Simulation summary

Mn solute at the fcc Ir Σ3 (112)[1-10] STGB, solute coverage 1.38 atoms/nm² / PBEsol (remark: the same calculation in r2SCAN missed its lab check) / minimum segregation energy over all sites, relative to the most stable bulk Ir site (negative if bound) -0.02 eV